* trinickel silicide (Ni3Si) (space group Pm-3m, cubic), vacancy-mediated migration of Cu, substitutional on the Ni site, paired with a Ni vacancy, chemical potentials limited by the elemental phases or spontaneous vacancy formation, competing compounds neglected: RPBE on r2SCAN geometries (remark: the same calculation in r2SCAN missed its lab check; an upper bound; diffusion in real samples may be far faster) Q with thermal equilibrium vacancies (Ni-rich limit) 2.27 eV, Q with thermal equilibrium vacancies (Si-rich limit) 1.71 eV
* OsAl (space group Pm-3m), Hf migration by the vacancy mechanism, starting from Hf on Os's site and a vacancy of Os, whose lowest pair has Hf moved to Al's site, rich limits set by the pure elements or spontaneous vacancies, ignoring other compounds: RPBE on r2SCAN geometries (remark: the same calculation in r2SCAN missed its lab check; an upper bound; diffusion in real samples may be far faster) Q with thermal equilibrium vacancies (Os-rich limit) 3.95 eV, Q with thermal equilibrium vacancies (Al-rich limit) 3.22 eV
* tungsten carbide (WC) (space group P-6m2, hexagonal), vacancy-mediated migration of Cd, substitutional on the C site, paired with a C vacancy, chemical potentials limited by the elemental phases or spontaneous vacancy formation, competing compounds neglected: PBEsol on r2SCAN geometries (remark: the same calculation in r2SCAN missed its lab check; an upper bound; diffusion in real samples may be far faster) Q with thermal equilibrium vacancies (W-rich limit) 4.58 eV, Q with thermal equilibrium vacancies (C-rich limit) 5.07 eV
* Al1 Sc1 (space group Pm-3m, cubic), vacancy-mediated migration of Ag, substitutional on the Sc site, paired with a Sc vacancy, chemical potentials limited by the elemental phases or spontaneous vacancy formation, competing compounds neglected: RPBE on r2SCAN geometries (remark: the same calculation in r2SCAN missed its lab check; the whole cell distorts, so it may depend on the cell's size; an upper bound; diffusion in real samples may be far faster) Q with thermal equilibrium vacancies (Sc-rich limit) 2.33 eV, Q with thermal equilibrium vacancies (Al-rich limit) 1.46 eV